Calculated properties

r2SCAN+rVV10 predicts that the ligand transfer O* + NbCl5 → O-NbCl4* + Cl*, which hands Cl to a top Al atom (originally bonded to 3 O) on clean amorphous Al2O3 surface (A = 1.11 nm² per surface cell) (remark: not checked against measurements; a halogen has also taken the site of a surface O; one patch of a glass that a learned potential made) has a product energy relative to the isolated reactants, at the most favourable site found of -3.10 eV.